the Wannier-Mott model (on r2SCAN's masses and permittivity) run on zinc-blende aluminum phosphide (remark: by the Wannier-Mott model) finished: computed exciton binding energy Eb accounted for in the optical band gap = 0.03 eV
the Wannier-Mott model (on r2SCAN's masses and permittivity) run on PbSn2O6 (P42/mnm, #136) (remark: by the Wannier-Mott model) finished: computed exciton binding energy Eb accounted for in the optical band gap = 0.08 eV
the Wannier-Mott model (on r2SCAN's masses and permittivity) run on K2Sn2O3 (I213) (remark: by the Wannier-Mott model) finished: computed exciton binding energy Eb accounted for in the optical band gap = 0.10 eV
the Wannier-Mott model (r2SCAN, capped by the Bethe-Salpeter equation) run on Sn12Ge11TeO48 (P2/m, #10) (remark: by the Wannier-Mott model) finished: computed exciton binding energy Eb accounted for in the optical band gap = 0.33 eV
the Wannier-Mott model (on r2SCAN's masses and permittivity) run on InAl2N3 (Cmc21, #36) (remark: by the Wannier-Mott model) finished: computed exciton binding energy Eb accounted for in the optical band gap = 0.10 eV
the Wannier-Mott model (on r2SCAN's masses and permittivity) run on BiRhO3 (Cmcm, #63) (remark: by the Wannier-Mott model) finished: computed exciton binding energy Eb accounted for in the optical band gap = 0.10 eV
the Wannier-Mott model (on r2SCAN's masses and permittivity) run on CdGa2SiP4 (I-42m, #121) (remark: by the Wannier-Mott model) finished: computed exciton binding energy Eb accounted for in the optical band gap = 0.02 eV
the Wannier-Mott model (on r2SCAN's masses and permittivity) run on HgSc2HfS6 (C2/m, #12) (remark: by the Wannier-Mott model) finished: computed exciton binding energy Eb accounted for in the optical band gap = 0.11 eV
the Wannier-Mott model (on r2SCAN's masses and permittivity) run on InSb3S6 (Cmc21, #36) (remark: by the Wannier-Mott model) finished: computed exciton binding energy Eb accounted for in the optical band gap = 0.05 eV